Computed values

Task: estimate the PBE result for Cd₅ZnS₅Se [P3m1] (at 1 GPa).
Answer: softest optical mode frequency at q = 0 (negative if unstable) 25.03 cm⁻¹